Computed values

r²SCAN gives BaNb2O6 (space group C2221) a specific heat capacity at constant volume c_V (T = 298 K) of 0.415 J/(g K).
r²SCAN gives Ba2PdPtIn4 (space group Amm2) a ħω_p,a of 3.9 eV, a Drude plasma frequency along b of 3.8 eV and a c-axis plasma frequency of 3.5 eV.
r²SCAN+SOC gives p-type carriers in Ca6 Ge2 O1 (space group #225) (remark: The undoped crystal's own electrons and holes change the coefficient by 10 μV/K or more up to 10¹⁹ per cm³ at 600 K and up to 10²⁰ at 900 K, and the second set's often at heavier doping and lower temperature too. Those values, of which some even have their sign reversed, hang on the gap, and on giving electrons and holes the same relaxation time. r2SCAN usually makes a gap too narrow. HSE06 gives these bands a gap of 0.79 eV) a S (600 K, doping 1e+18 cm⁻³) of -256 uV/K, a S (600 K, doping 1e+19 cm⁻³) of 485 uV/K, a S (600 K, doping 1e+20 cm⁻³) of 383 uV/K and a S (600 K, doping 1e+21 cm⁻³) of 189 uV/K.
r²SCAN+rVV10 predicts that Y2Te2S (space group Ibam) has a √⟨u²⟩ per Cartesian component for Y at 298 K of 0.103 Å, a √⟨u²⟩ per Cartesian component for Te at 298 K of 0.102 Å and a √⟨u²⟩ per Cartesian component for S at 298 K of 0.117 Å.
r²SCAN gives NaNiIO6 (space group P312) a calculated bandgap energy of 1.75 eV.
r²SCAN gives Mn1 S14 Si2 Y6 (space group #143) (remark: without LO-TO splitting) a highest optical phonon frequency at Γ of 565 cm-1.
r²SCAN gives Cd3 Mg1 O4 (space group #215) a highest infrared-active longitudinal optical mode frequency of 554 cm-1.
HSE06+SOC gives As4 Ni2 Pd2 Ti2 Zr1 (space group #6) a thermopower S (undoped, T = 300 K) of -3 uV/K, a thermopower S (undoped, T = 600 K) of -1 uV/K and a thermopower S (undoped, T = 900 K) of 1 uV/K.